InGaZnO₄ in P2/m, Si-N pair (Si_Ga–N_O), ordered alloy by HSE (remark: the host may rearrange around N_O(+2)) => binding energy (positive if they attract) (N_O(+2) + Si_Ga(+1) → N_O–Si_Ga(+3)) -0.35 eV